formula  symmetry  system  method  result
Sc2Zr3Hg4B8  R-3m  (0001) surface  DFT-r2SCAN  surface energy 0.42 J/m²
ordered Tl2Hf0.5Ti0.5O5  P21/m, no. 11  -  DFT-HSE06  volume 13.2 Å³ per atom